Task: estimate the GGA-PBEsol result for O-site As (As_O) in sapphire (aluminum oxide) (charge state q = 0, spin S = 1/2).
Answer: on-site force constant of As along the softest direction 8.7 eV/Å², As self-force constant in the principal direction of intermediate stiffness 27.4 eV/Å² and As self-force constant along the stiffest principal axis 39.1 eV/Å²